First-principles data

[DFT (PBEsol)] Mn2FePtCo2 [P4mm]: crystallographic density Dx = 10.91 g/cm^3, average nearest-neighbour interatomic distance = 2.468 angstrom, unit-cell parameter a = 2.863 angstrom, c lattice constant = 8.894 angstrom, ⟨d⟩ from the Co site to its 12 NNs = 2.586 angstrom
[DFT (PBEsol)] Co3Ge2Se2 [#166]: crystallographic density Dx = 7.972 g/cm^3, average nearest-neighbour interatomic distance = 2.349 angstrom, unit-cell parameter a = 5.147 angstrom, c lattice constant = 13.07 angstrom, ⟨d⟩ from the Se site to its 3 NNs = 2.246 angstrom
[r2SCAN meta-GGA] W2AlInSe8 [Cm]: crystallographic density Dx = 6.889 g/cm^3, average nearest-neighbour interatomic distance = 2.485 angstrom, unit-cell parameter a = 11.64 angstrom, lattice constant b = 7.225 angstrom, c lattice constant = 6.608 angstrom, lattice angle β of the conventional cell = 98.11 deg
[r2SCAN meta-GGA] Ca3BeGe6 [Pm]: crystallographic density Dx = 4.160 g/cm^3, average nearest-neighbour interatomic distance = 2.594 angstrom, unit-cell parameter a = 6.884 angstrom, lattice constant b = 3.941 angstrom, c lattice constant = 8.446 angstrom, lattice angle β of the conventional cell = 100.2 deg
[r2SCAN meta-GGA] BiIn [#12]: crystallographic density Dx = 8.991 g/cm^3, average nearest-neighbour interatomic distance = 3.130 angstrom
[DFT (PBEsol)] Ga3Mn2 [#164], (11-20)-layered antiferromagnetic order: crystallographic density Dx = 7.279 g/cm^3, average nearest-neighbour interatomic distance = 2.429 angstrom
[HSE06 hybrid DFT] Al2BaGa2O7 [#155]: crystallographic density Dx = 3.368 g/cm^3, average nearest-neighbour interatomic distance = 1.796 angstrom, unit-cell parameter a = 5.509 angstrom, c lattice constant = 24.92 angstrom, ⟨d⟩ from the Al site to its 3 NNs = 1.690 angstrom
[r2SCAN meta-GGA] C3NbTa3W2 [#156], P3m1 ordered phase, 12% dissimilar pairs: crystallographic density Dx = 14.34 g/cm^3, average nearest-neighbour interatomic distance = 2.162 angstrom, unit-cell parameter a = 3.098 angstrom, c lattice constant = 28.96 angstrom
[r2SCAN meta-GGA] Cr2Mo5 [#12]: crystallographic density Dx = 9.553 g/cm^3, average nearest-neighbour interatomic distance = 2.638 angstrom, unit-cell parameter a = 9.709 angstrom, lattice constant b = 3.072 angstrom, c lattice constant = 6.876 angstrom, lattice angle β of the conventional cell = 98.26 deg
[DFT (PBEsol)] CaGe2Mg2 [#139]: crystallographic density Dx = 3.549 g/cm^3, average nearest-neighbour interatomic distance = 2.752 angstrom, unit-cell parameter a = 4.377 angstrom, c lattice constant = 11.43 angstrom, ⟨d⟩ from the Ca site to its 16 NNs = 3.468 angstrom
[r2SCAN meta-GGA] Bi2O2Pb5 [#123]: crystallographic density Dx = 10.10 g/cm^3, average nearest-neighbour interatomic distance = 2.708 angstrom, unit-cell parameter a = 4.996 angstrom, c lattice constant = 9.793 angstrom, ⟨d⟩ from the Pb site to its 2 NNs = 2.505 angstrom
[r2SCAN meta-GGA] AgMnPO5 [P-1]: crystallographic density Dx = 5.221 g/cm^3, average nearest-neighbour interatomic distance = 1.700 angstrom, unit-cell parameter a = 5.371 angstrom, lattice constant b = 5.378 angstrom, c lattice constant = 6.911 angstrom, ⟨d⟩ from the Ag site to its 6 NNs = 2.435 angstrom